Ti₅O₈ (space group P1, no. 1)
functional: r2SCAN+U
largest atomic moment: 0.66 μB
magnetisation: 0.00 T
lead of parallel spins over the best other order: -17 meV per magnetic atom

Co3Ni4Pt (space group Amm2)
functional: r²SCAN
largest atomic moment: 2.11 μB
magnetisation: 1.21 T
size of the spin polarisation at Fermi level: 66 %
lead of parallel spins over the best other order: 91 meV per magnetic atom

CoMn₂O₅(OH) (space group Pmn2₁, no. 31)
functional: r²SCAN
largest atomic moment: 2.41 μB
magnetisation: 0.00 T
lead of parallel spins over the best other order: -43 meV per magnetic atom

Ni₃SiO₅ (space group P1̄, no. 2)
functional: r2SCAN+U
remark: the magnetic order is undecided
largest atomic moment: 1.71 μB
magnetisation: 0.14 T
lead of parallel spins over the best other order: -43 meV per magnetic atom

ScNbV₄In₂ (space group P4/mmm, no. 123)
functional: r²SCAN
largest atomic moment: 2.43 μB
magnetisation: 0.00 T
size of the spin polarisation at Fermi level: 0.00 %
lead of parallel spins over the best other order: -275 meV per magnetic atom

YCoTiI₇ (space group C2/m, no. 12)
functional: r2SCAN+U+rVV10
remark: the magnetic order is undecided
largest atomic moment: 2.62 μB
magnetisation: 0.03 T
lead of parallel spins over the best other order: -20 meV per magnetic atom

HfTaMoSe₆ (space group Pm, no. 6)
functional: r2SCAN+rVV10
largest atomic moment: 0.53 μB
magnetisation: 0.00 T
size of the spin polarisation at Fermi level: 0.00 %
lead of parallel spins over the best other order: -29 meV per magnetic atom

CoTe₂ (space group Pa3̄, no. 205)
functional: r2SCAN+rVV10
largest atomic moment: 1.10 μB
magnetisation: 0.18 T
size of the spin polarisation at Fermi level: 83 %
lead of parallel spins over the best other order: 119 meV per magnetic atom

Cu₂TiO₄ (space group C2/m, no. 12)
functional: r2SCAN+U
largest atomic moment: 0.65 μB
magnetisation: 0.00 T
lead of parallel spins over the best other order: -107.7 meV per magnetic atom

MnSnVO₆ (space group P2/c, no. 13)
functional: HSE06+D3
remark: the magnetic order is undecided
largest atomic moment: 4.08 μB
magnetisation: 0.12 T
lead of parallel spins over the best other order: 0.0 meV per magnetic atom

W4Fe2Ge (space group I4/mmm)
functional: r²SCAN
remark: the magnetic order is undecided
largest atomic moment: 2.81 μB
magnetisation: 0.60 T
size of the spin polarisation at Fermi level: 16 %
lead of parallel spins over the best other order: 0.0 meV per magnetic atom

CuAuO(SeO3) (space group P-1)
functional: r2SCAN+rVV10
largest atomic moment: 0.60 μB
magnetisation: 0.00 T
lead of parallel spins over the best other order: -36 meV per magnetic atom

Cr₂Ge (space group P4/nmm, no. 129)
functional: r²SCAN
largest atomic moment: 3.17 μB
magnetisation: 0.00 T
size of the spin polarisation at Fermi level: 0.00 %

Ca₂Mg₃CdNiS₇ (space group R3̄m, no. 166)
functional: r²SCAN
largest atomic moment: 1.39 μB
magnetisation: 0.00 T
lead of parallel spins over the best other order: -155 meV per magnetic atom

CoAg₆Sn (space group P3, no. 143)
functional: r²SCAN
largest atomic moment: 2.03 μB
size of the spin polarisation at Fermi level: 19 %

Zn₂CoMnO₄ (space group Pm, no. 6)
functional: r2SCAN+U
largest atomic moment: 3.99 μB
magnetisation: 0.00 T
lead of parallel spins over the best other order: -60 meV per magnetic atom